Pb3ZrSn2O9 [Pmm2] by DFT-PBEsol → lowest optical phonon at the zone centre (negative if imaginary) -68.72 cm⁻¹, mean electronic relative permittivity 6.073, long-wavelength refractive index (mean over directions) 2.464
In2Al2AsSb3 [Pmm2], (100) plane strained biaxially by -1.6% by DFT-PBEsol → lowest optical phonon at the zone centre (negative if imaginary) 35.00 cm⁻¹
Ta2CN [P-6m2], +2.4% uniaxial strain along [0001], other dimensions held by SevenNet-0 (machine-learned potential) → lowest optical phonon at the zone centre (negative if imaginary) 82.04 cm⁻¹
ZnCdTe2 [P-4m2], +3.6% biaxial strain in the (001) plane by PET-OMat-S (machine-learned potential) → lowest optical phonon at the zone centre (negative if imaginary) 44.79 cm⁻¹
alpha-WO3 [P4/nmm], +0.75% strain applied along the [001] axis by DFT-PBEsol → lowest optical phonon at the zone centre (negative if imaginary) -143.1 cm⁻¹
Ag [R-3m] by EAM (force field) → lowest optical phonon at the zone centre (negative if imaginary) 56.12 cm⁻¹
Ca2TiSbO6 [P4/mmm] by SevenNet-0 (machine-learned potential) → lowest optical phonon at the zone centre (negative if imaginary) -132.1 cm⁻¹
GeSi3 [C2] by GFN1-xTB (tight binding) → lowest optical phonon at the zone centre (negative if imaginary) 71.41 cm⁻¹
GaAlBi2 [P3m1], -0.8% uniaxial strain along [0001] by DFT-PBEsol → lowest optical phonon at the zone centre (negative if imaginary) 24.19 cm⁻¹
MoGeSi [Cm] by MACE-MPA-0 (machine-learned potential) → lowest optical phonon at the zone centre (negative if imaginary) 155.3 cm⁻¹
zinc-blende ZnS [F-43m], +2.4% uniaxial strain along [111] by DFT-PBEsol → lowest optical phonon at the zone centre (negative if imaginary) 268.6 cm⁻¹, mean electronic relative permittivity 6.083, long-wavelength refractive index (mean over directions) 2.466 [observed: unstrained ZnS (cubic, F-43m): electronic permittivity 5.1 (298 K); unstrained ZnS (β, cubic, F-43m): refractive index 2.368 (single crystal, at 589 nm)]
Ru4GeSi3 [R3], -2% biaxial strain in the (0001) plane by PET-OMAD-S (machine-learned potential) → lowest optical phonon at the zone centre (negative if imaginary) 128.6 cm⁻¹
SnSe2 [Fd-3m], keeping the SnS2 lattice by DFT (LDA) → lowest optical phonon at the zone centre (negative if imaginary) 30.46 cm⁻¹
Al4As3P [P3m1] by DFT-PBEsol → lowest optical phonon at the zone centre (negative if imaginary) 57.44 cm⁻¹
In2PAs [P-4m2], (001) plane strained biaxially by -1.5% by DFT-PBE → lowest optical phonon at the zone centre (negative if imaginary) 55.64 cm⁻¹
InSb, (111) plane strained biaxially by +1% by PET-OMat-S (machine-learned potential) → lowest optical phonon at the zone centre (negative if imaginary) 156.0 cm⁻¹